Computed values

rhombohedral AlNi₂KO₆ (No. 148), cobalt substituting for nickel (Co_Ni)
functional: the study of a defect (r²SCAN, along one configuration coordinate)
room-temperature linewidth of the acceptor emission band: 0.32 eV
defect electron-phonon coupling strength (Huang-Rhys S): 3.0

tetragonal Mo₂Ta₅C₅ (No. 139), (110) face
functional: r²SCAN
work function: 4.02 eV